First-principles data

crystal & symmetry & method & remark & excess enthalpy over a mechanical mixture of C2/m LiO and C2/m NaO [meV atom⁻¹] \\
\hline
NaLi3O4 & Cm & r²SCAN & doubtful: the cell and its end members may not have kept one structure & 62.87 \\